First-principles data

Hg$_{2}$SiSe$_{3}$S (space group P1, No. 1); HSE06 (remark: doubtful: it includes the strain energy of another functional's geometry); excess enthalpy over a mechanical mixture of I$\bar{4}$ Hg$_{2}$SiS$_{4}$ and I$\bar{4}$ Hg$_{2}$SiSe$_{4}$: 1.860 meV/atom